Si on C's site near the interface of nitrided SiO2 on the polar faces of 4H-SiC, 0.7 Å into the 4H-SiC from interface 1, the Si face, (0001), of 4H-SiC against nitrided SiO2, at a site bonded to 4 Si
functional: HISS
remark: one site in one model; a metastable level in HSE06; includes a wider rearrangement of the stack; its rebonding leaves an atom further out short of a bond; not converged with the cell's size; the same calculation in HSE06 missed its lab check
thermodynamic transition level ε(+4/+3) relative to the 4H-SiC valence band maximum: 0.70 eV